DFT results

compound & symmetry & theory & result & expt. \\
\hline
trigonal Li₃ErCl₆ & P321, no. 150 & r²SCAN+rVV10 & calculated density 3.21 g/cm³; decomposition energy ΔE_d (compound minus competing phases) 8 meV atom⁻¹ & - \\
hexagonal Nb₂HSe₄ & P6̄m2, no. 187 & r2SCAN meta-GGA & calculated density 5.85 g/cm³; decomposition energy ΔE_d (compound minus competing phases) -62 meV atom⁻¹; cohesive energy 4.54 eV per atom; electronic density of states at the Fermi level N(E_F) 0.14 per eV per atom & - \\
half-Heusler MgNiSb & - & r2SCAN meta-GGA & calculated density 6.19 g/cm³; cohesive energy 3.41 eV per atom; electronic density of states at the Fermi level N(E_F) 0.48 per eV per atom & - \\
Li2WO4 & Fd-3m & DFT (PBE) & calculated density 5.56 g/cm³; decomposition energy ΔE_d (compound minus competing phases) 10 meV atom⁻¹; cohesive energy 5.69 eV per atom & - \\
trigonal CaMgBe₄As₄ & P3̄m1, no. 164 & r²SCAN+rVV10 & calculated density 4.00 g/cm³; decomposition energy ΔE_d (compound minus competing phases) 2 meV atom⁻¹; cohesive energy 3.79 eV per atom & - \\
alpha-pentatantalum trisilicide & - & r2SCAN meta-GGA & calculated density 13.01 g/cm³; decomposition energy ΔE_d (compound minus competing phases) 53 meV atom⁻¹; cohesive energy 7.34 eV per atom; electronic density of states at the Fermi level N(E_F) 0.42 per eV per atom & density 13.1 g/cm³ (α) \\
rhombohedral Y₂Al₂C₃ & R3̄m, no. 166 & r2SCAN meta-GGA & calculated density 4.55 g/cm³; decomposition energy ΔE_d (compound minus competing phases) -10 meV atom⁻¹; cohesive energy 5.95 eV per atom; electronic density of states at the Fermi level N(E_F) 0.04 per eV per atom & - \\
hexagonal Th₂Os₂I & P6̄m2, no. 187 & DFT (PBE) & calculated density 11.34 g/cm³; decomposition energy ΔE_d (compound minus competing phases) 62 meV atom⁻¹; cohesive energy 6.60 eV per atom; electronic density of states at the Fermi level N(E_F) 0.95 per eV per atom & - \\